W(001)/orthorhombic Hf0.5Zr0.5O2/W(001) stack, N on O's site (1.8 Å into the orthorhombic Hf0.5Zr0.5O2 from the electrode's outer plane that the polarization points away from; nearest its centre are N at 0.0 Å, W at 1.9 Å and Zr at 2.1 Å) in a stack | PBEsol on r2SCAN geometries (remark: atoms' shifts narrowly missed their lab check; one small model of the interface) | defect-induced initial-state Zr 3d core-level shift for one atom 3.9 Å from the defect center 0.02 eV